Relaxed structures from a DFT study of the aqueous cleavage of the Si-H bond of Si(GeH3)3-H (a cluster model of SiGe) by water (helped by NH3); 3 further explicit waters

They can include metastable forms and fragments. Learned potentials proposed many of the starting structures.

The reactants' complex (3 Ge, 21 H, 1 N, 4 O and 1 Si atoms, singlet), relaxed in B3LYP-D4 in a continuum of water:
30
pbc="F F F"
Ge 2.413 -1.797 1.425
Si 1.096 -0.826 -0.317
Ge 2.485 -0.253 -2.174
Ge -0.589 -2.37 -1.016
H 0.454 0.407 0.202
O -2.224 1.281 -1.44
N -1.423 -0.783 2.639
O -0.066 2.884 -2.001
O 0.011 3.33 0.803
O -2.05 1.479 1.285
H 1.551 -2.115 2.666
H 3.058 -3.113 0.942
H 3.546 -0.843 1.862
H 1.666 0.448 -3.281
H 3.622 0.7 -1.747
H 3.124 -1.519 -2.781
H -1.462 -2.839 0.166
H -1.521 -1.742 -2.077
H 0.068 -3.616 -1.647
H -2.196 1.281 -0.45
H -2.113 0.352 -1.697
H -1.954 -0.88 3.508
H -1.625 -1.611 2.075
H -0.433 -0.84 2.892
H -0.821 2.255 -1.881
H 0.662 2.338 -2.335
H -0.695 2.692 1.045
H 0.084 3.23 -0.171
H -1.821 0.635 1.804
H -2.849 1.836 1.702

The products' complex (3 Ge, 21 H, 1 N, 4 O and 1 Si atoms, singlet), relaxed in B3LYP-D4 in a continuum of water:
30
pbc="F F F"
Ge 1.461 -2.409 -0.509
Si 1.375 -0.077 0.081
Ge 3.079 0.28 1.743
Ge 2.01 1.179 -1.869
H -1.869 -0.584 -2.657
O -1.51 2.174 -0.661
N -2.205 -1.251 0.5
O -0.378 1.011 3.191
O -0.092 0.352 0.622
O -3.846 0.755 -0.711
H 1.095 -3.317 0.691
H 2.87 -2.836 -0.986
H 0.472 -2.763 -1.646
H 2.77 -0.485 3.054
H 4.47 -0.195 1.259
H 3.218 1.773 2.125
H 3.392 0.743 -2.414
H 0.994 1.01 -3.024
H 2.1 2.696 -1.576
H -1.117 2.265 -1.542
H -0.932 1.502 -0.188
H -2.043 -2.058 -0.11
H -2.951 -0.647 0.095
H -1.31 -0.657 0.576
H 0.426 0.694 3.629
H -0.253 0.764 2.231
H -1.199 -0.888 -2.466
H -4.486 1.205 -0.139
H -3.05 1.348 -0.727
H -2.491 -1.586 1.425

An intermediate (3 Ge, 21 H, 1 N, 4 O and 1 Si atoms, singlet), relaxed in B3LYP-D4 in a continuum of water:
30
pbc="F F F"
Ge -3.824 -1.456 0.447
Si -1.738 0.168 0.323
Ge -0.522 -1.603 -0.737
Ge -1.717 0.178 2.718
H -2.676 1.069 -0.407
O -0.329 1.343 0.104
N 1.984 0.562 1.387
O 3.967 -0.034 -0.503
O 0.462 1.566 -2.469
O 2.786 0.246 -2.938
H -5.149 -0.759 0.941
H -3.836 -2.76 1.333
H -4.318 -2.046 -0.93
H -0.681 -2.909 0.078
H -1.08 -1.907 -2.15
H 1.001 -1.365 -0.907
H -3.076 0.615 3.32
H -1.448 -1.249 3.256
H -0.637 1.096 3.356
H 1.111 0.891 0.889
H -0.539 2.243 0.401
H 3.563 0.065 -1.404
H 1.769 -0.291 1.914
H 2.298 1.283 2.045
H 4.728 0.565 -0.498
H 2.746 0.362 0.693
H 0.178 1.518 -1.515
H 0.513 2.511 -2.675
H 2.534 -0.619 -3.295
H 1.928 0.719 -2.778
